{"formula": "slab model of the orthorhombic Pca21 HfO2 (111) surface (free-standing, 5 cation layers)", "case": "in-plane lattice biaxially strained by -1.5%, c is the polar axis, negative face decorated with H⁺ and positive face with OH⁻, each at 1 per 44 Å²", "xc": "r2SCAN+rVV10", "remark": "not checked against measurements", "mean bond length in cation layer 1 (counted from the polarization's positive face) [Å]": 2.125, "mean bond length in cation layer 2 (counted from the polarization's positive face) [Å]": 2.120, "mean bond length in cation layer 3 (counted from the polarization's positive face) [Å]": 2.120, "mean bond length in cation layer 4 (counted from the polarization's positive face) [Å]": 2.120, "mean bond length in cation layer 5 (counted from the polarization's positive face) [Å]": 2.099}
{"formula": "free-standing (-101) slab of monoclinic (P21/c) ZrO2 with 8 cation layers", "case": "H2O coverage of 1 per 35 Å² on each side", "xc": "r2SCAN+rVV10", "remark": "not checked against measurements", "mean bond length in cation layer 1 (counted from the surface, mean of both faces) [Å]": 2.101, "mean bond length in cation layer 2 (counted from the surface, mean of both faces) [Å]": 2.143, "mean bond length in cation layer 3 (counted from the surface, mean of both faces) [Å]": 2.144, "mean bond length in cation layer 4 (counted from the surface, mean of both faces) [Å]": 2.143}
{"formula": "a free-standing (101) film of 8 cation layers cut from polar orthorhombic (Pca21) Hf0.5Zr0.5O2", "case": "polar axis c, Hf and Zr in alternate planes, at -1.5% biaxial strain, bare, faces named by its polarization as cut", "xc": "r2SCAN+rVV10", "remark": "not checked against measurements; the film left that phase as it relaxed, and what it became depends on the search", "mean bond length in cation layer 1 (counted from the polarization's positive face) [Å]": 2.072, "mean bond length in cation layer 2 (counted from the polarization's positive face) [Å]": 2.097, "mean bond length in cation layer 3 (counted from the polarization's positive face) [Å]": 2.134, "mean bond length in cation layer 4 (counted from the polarization's positive face) [Å]": 2.117, "mean bond length in cation layer 5 (counted from the polarization's positive face) [Å]": 2.109, "mean bond length in cation layer 6 (counted from the polarization's positive face) [Å]": 2.134}
{"formula": "5-cation-layer free-standing (100) slab of NaCl-type AlN (Fm-3m)", "case": "clean surface", "xc": "r2SCAN+rVV10", "remark": "not checked against measurements", "mean bond length in cation layer 1 (counted from the surface, mean of both faces) [Å]": 2.011, "mean bond length in cation layer 2 (counted from the surface, mean of both faces) [Å]": 2.022, "mean bond length in cation layer 3 (counted from the surface, mean of both faces) [Å]": 2.014}
{"formula": "a free-standing (100) film of 6 cation layers cut from brookite (Pbca) TiO2", "case": "indexed on a 9.2 × 5.4 × 5.1 Å cell, with 1 × (O replaced by 2 Cl) on each face per 28 Å² cell", "xc": "r2SCAN+rVV10", "remark": "not checked against measurements", "mean bond length in cation layer 1 (counted from the surface, mean of both faces) [Å]": 1.996, "mean bond length in cation layer 2 (counted from the surface, mean of both faces) [Å]": 1.943, "mean bond length in cation layer 3 (counted from the surface, mean of both faces) [Å]": 1.943}
{"formula": "(100) slab in vacuum with 4 cation layers cleaved from bulk α-PbO2-type GeO2 (space group Pbcn)", "case": "orientation given in the axes of a 4.3 × 5.3 × 4.8 Å cell, both faces clean", "xc": "r2SCAN+rVV10", "remark": "not checked against measurements", "mean bond length in cation layer 1 (counted from the surface, mean of both faces) [Å]": 1.837, "mean bond length in cation layer 2 (counted from the surface, mean of both faces) [Å]": 1.886}
{"formula": "free-standing (0001)-cut membrane of corundum-structured Al2O3 (R-3c) comprising 8 cationic layers", "case": "indexing cell: 4.8 × 4.8 × 13.0 Å, surface substitution: 3 O by 2 N, substitutions per face: 1 per 20 Å² cell", "xc": "r2SCAN+rVV10", "remark": "not checked against measurements; it may have no barrier to the lower form; only metastable", "mean bond length in cation layer 1 (counted from the face with the higher vacuum level) [Å]": 1.820, "mean bond length in cation layer 2 (counted from the face with the higher vacuum level) [Å]": 1.893, "mean bond length in cation layer 3 (counted from the face with the higher vacuum level) [Å]": 1.914, "mean bond length in cation layer 4 (counted from the face with the higher vacuum level) [Å]": 1.899, "mean bond length in cation layer 5 (counted from the face with the higher vacuum level) [Å]": 1.896, "mean bond length in cation layer 6 (counted from the face with the higher vacuum level) [Å]": 1.880}
{"formula": "a free-standing (11-20) film of 3 cation layers cut from α (corundum, R-3c) Ga2O3", "case": "indexed on a 5.0 × 5.0 × 13.4 Å cell, bare", "xc": "r2SCAN+rVV10", "remark": "not checked against measurements; it may have no barrier to the lower form; only metastable", "mean bond length in cation layer 1 (counted from the surface, mean of both faces) [Å]": 1.938, "mean bond length in cation layer 2 (counted from the surface, mean of both faces) [Å]": 1.975}
{"formula": "free-standing wurtzite (P6_3mc) GaN(0001) slab with 7 cation layers", "case": "clean surface", "xc": "r2SCAN+rVV10", "remark": "not checked against measurements", "mean bond length in cation layer 1 (counted from the polarization's positive face) [Å]": 1.939, "mean bond length in cation layer 2 (counted from the polarization's positive face) [Å]": 1.948, "mean bond length in cation layer 3 (counted from the polarization's positive face) [Å]": 1.943, "mean bond length in cation layer 4 (counted from the polarization's positive face) [Å]": 1.943, "mean bond length in cation layer 5 (counted from the polarization's positive face) [Å]": 1.942, "mean bond length in cation layer 6 (counted from the polarization's positive face) [Å]": 1.933}